DFT results

At the r2SCAN level, a Si dangling bond (backed by two Si and one Ge, a centre of the Pb family) with added F near the interface of SiO₂ on Si₀.₅Ge₀.₅(001) pseudomorphic to Si (at a depth of 0.9 Å in the Si₀.₅Ge₀.₅ from interface 1) (remark: one site in one model; shallow levels aren't counted; a lower structure may be missing) shows a stable charge across the gap of Si0.5Ge0.5 of 0.00 e.